Within GFN1-xTB (tight binding), wurtzite indium phosphide [P63mc] is found to have a shear modulus (VRH average) of 25.51 GPa, a Young's modulus (Voigt–Reuss–Hill average) of 68.01 GPa, an elastic modulus C11 of 103.5 GPa, an elastic modulus C12 of 52.01 GPa, an elastic modulus C13 of 43.25 GPa and an elastic modulus C33 of 126.8 GPa. Measurements on InP (F-43m) find a shear modulus of 33 GPa and a Young's modulus of 86 GPa.